Computed values

| Crystal | Symmetry | System | Functional | Remark | Result |
|---|---|---|---|---|---|
| ZnO (zinc(II) oxide) | - | C_O defect, neutral, 2 unpaired electrons, 1e20 defects/cm³ | r2SCAN + T-matrix and Boltzmann transport | this method missed its lab check; leaves out scattering by the defect's spin or reorientation; the change in the bonds probably reaches beyond the atoms calculated; the longest shear waves are probably too slow | mean phonon-defect scattering rate (0.5 THz) 0.18 ns⁻¹; mean phonon-defect scattering rate (1 THz) 1.9 ns⁻¹ |
| Ruddlesden-Popper Ca3Zr2O7 | - | (001) film at 0% biaxial strain, space group Cmc21, the ideal Ruddlesden-Popper cell's axes a ≤ b, single domain at 0 K and fixed strain | DFT-PBEsol | not checked against measurements | mean static permittivity 27.2; static permittivity normal to the film 23.7; static permittivity along a 28.9; static permittivity along b 28.9; static permittivity along c 23.7 |
| hydroxylated α-cristobalite SiO2(101) with 4.9 single silanols per nm² | - | reaction O-SiMe3* + ZnEt2 → O-ZnEt* + SiMe3Et (inhibitor's displacement; following O-H* + SiMe3(NMe2) → O-SiMe3* + HNMe2; the grafted Si is bonded to one O of the surface), 1.63 nm² cell | ωB97M-V//r2SCAN+rVV10 | not checked against measurements | adsorption energy before reaction (negative if bound) -0.75 eV; reaction energy (from the separated reactants to the separated products) 0.08 eV; reaction energy (from the separated reactants to the adsorbed products, before desorption) -0.50 eV; desorption energy of the gaseous product 0.57 eV |
| the gas-phase ligand exchange GeCl4 + SiH3N(CH3)2 → GeCl3N(CH3)2 + SiH3Cl | - | - | PW6B95-D3(BJ)//ωB97X-D3(BJ) | not checked against measurements; part of the path wasn't followed, so the barrier may be higher | activation enthalpy at 298 K (from separated reactants, singlet path) 50.9 kJ/mol |
| HfSiO4 (hafnium orthosilicate) | I41/amd | Ga_Hf defect | DD-RSH-CAM | this method missed its lab check | transition level above valence band (+1/-1) 2.01 eV; transition level below conduction band (+1/-1) 6.85 eV; transition level above valence band (-1/-3) 7.40 eV; transition level below conduction band (-1/-3) 1.46 eV |
| a-Si3N4 surface at coverages of 4.3 nm⁻² for NH2 and 4.3 nm⁻² for NH | - | etch step (*N)3SiF + HF(g) → (*N)2SiF2 + *NH (HF breaking the Si-N back bond), at the Si that starts bonded to F at 1.61, N at 1.74, N at 1.74 and N at 1.75 Å, whose 1.75 Å bond breaks, 1.16 nm² cell | r2SCAN+rVV10 | this method missed its lab check on barriers; its edge-sharing tetrahedra may be unusually reactive; one patch of a glass that a learned potential made; one site of one small amorphous model; the surface is metastable, as it has a lower form | activation barrier (from the adsorbed state) 1.81 eV; transition-state energy (relative to the separated reactants) 1.13 eV; reverse barrier 0.75 eV |
| reaction Si2H6* → 2 SiH3* on Si-terminated CoSi2(111) precovered with 16.1 Si per nm² | - | 1.12 nm² cell | rev-vdW-DF2 | - | Si-Si distance in the transition state (breaking bond) 2.67 Å; magnitude of the transition state's imaginary frequency (rigid slab) 275 cm-1; net Bader charge on the adsorbate in the transition state 0.06 e; zero-point correction to the forward barrier -0.09 eV |
| O at an interstitial site in amorphous In-Ga-Zn oxide (In:Ga:Zn = 3:1:2 at. ratio) | - | mean over sites, Fermi level at the conduction band minimum, against ½O2 | HISS | a learned potential made the glass; not checked against measurements, and a related check on crystals missed | formation energy (charge 0) 0.82 eV; formation energy (charge -2) -1.42 eV |
| TaCl5 adsorbate on Si(110) with a complete Si–H termination layer | - | coverage 0.80 per nm², intact | RPBE-D3//r2SCAN+rVV10 | not checked against measurements | adsorption energy (negative if bound) -0.46 eV |
| a-InGaZnO4 obtained at a quenching rate of 270 K ps⁻¹ | - | In atom (bonded to 5 O; 3.93 Å from the defect) at an O vacancy (charge +2; the missing O was bonded to 2 In and 1 Zn; nearest metals Zn at 2.0 Å, In at 2.5 Å, In at 2.6 Å, Zn at 2.8 Å and Zn at 3.0 Å) | DFT-r2SCAN | such values missed their lab check, which had only other elements; a learned potential made the glass; includes a lasting rearrangement of the glass | quadrupole coupling C_Q of ¹¹⁵In -206 MHz; field-gradient asymmetry η 0.85 |
| anation of aqueous [VF3(H2O)3] by F⁻ to give [VF4(H2O)2]⁻ and H2O | - | - | ωB97M-V/SMD//B3LYP-D4 with 12 explicit outer waters | this method missed its lab check; the method's mean absolute error on like measurements is 1.8 log units | log10 of the binding constant at 25 °C 2.0; standard Gibbs energy of reaction at 25 °C -11.3 kJ/mol |
| unsupported (0001) nanosheet of 2 cation layers taken from the wurtzite polymorph of GaN (P6_3mc) | - | bare, faces named by its polarization as cut | r2SCAN+rVV10 | not checked against measurements; the film left that phase as it relaxed, and what it became depends on the search | excess stress per face along the cell's 3.19 Å edge (positive if tensile) -3.29 N/m; excess stress per face perpendicular to the cell's 3.19 Å edge (positive if tensile) -3.29 N/m; magnitude of the shear excess stress per face along the cell's 3.19 Å edge 0.00 N/m |
| the intermediate in the aqueous cleavage of the Si-O bond of Si(OSiH3)2(SiH3)-OSiH3 (a cluster model of silicon's native oxide) by acid hydrolysis with H3O⁺ | - | 3 further explicit waters, etchant at 1 mol/L, associative path; at this point: adduct | ωB97M-V/SMD//B3LYP-D4 | - | Si-O Wiberg bond order (bond to the leaving group) 0.40; intrinsic atomic orbital charge on the central Si 1.46 e; intrinsic atomic orbital charge on the leaving O -0.85 e |
| MoCl on I-precovered Mo(110) (6.2 I/nm²) | - | 1.12 nm² cell | rev-vdW-DF2 | this method missed its lab check on clean surfaces | formation energy (against Mo(s), HCl(g) and H2(g)) -0.11 eV; change in adsorption energy from the clean surface (positive if weaker) 0.62 eV |
| AlSb (aluminium antimonide) | - | B_Al defect, neutral, 1e20 defects/cm³ | PBEsol (partly with r2SCAN force constants) + T-matrix and Boltzmann transport | the same calculation in r2SCAN missed its lab check | mean phonon-defect scattering rate from the mass change alone (0.5 THz) 0.0015 ns⁻¹; mean phonon-defect scattering rate from the mass change alone (1 THz) 0.031 ns⁻¹; mean phonon-defect scattering rate from the mass change alone (1.5 THz) 0.41 ns⁻¹; mean phonon-defect scattering rate from the mass change alone (2 THz) 1.7 ns⁻¹; mean phonon-defect scattering rate from the mass change alone (3 THz) 0.96 ns⁻¹ |
| SiCl2N(CH3)2* → N(CH3)2* + SiCl2* on Si-terminated tetragonal WSi2(112) | - | - | optB88-vdW//rev-vdW-DF2 | not checked against measurements | reaction energy (each species adsorbed separately) 0.14 eV |